HSE06 run on m-hafnium oxide, V_O–Ca_Hf center, charge -1, spin 1/2, on the O site with 3 Hf at a mean 2.08 Å, about C1 symmetry, nucleus: O with 3 Hf at 2.06 to 2.11 Å, 2.11 Å from the atom with the most spin (remark: the sign means little, as η is near 1) finished: oxygen-17 quadrupole coupling constant (QCC) = -1.27 MHz, asymmetry parameter η = 1
r²SCAN on HSE06 geometries run on alpha-alumina (space group R-3c, No. 167), Rh_Al center, charge +2, spin 1, about C1 symmetry, nucleus: O with 3 Al at 1.90 to 2.08 Å and 1 Rh at 1.95 Å, 1.95 Å from the atom with the most spin finished: oxygen-17 quadrupole coupling constant (QCC) = -4.61 MHz, spin density integrated over the atom's Voronoi cell = 0.057 electrons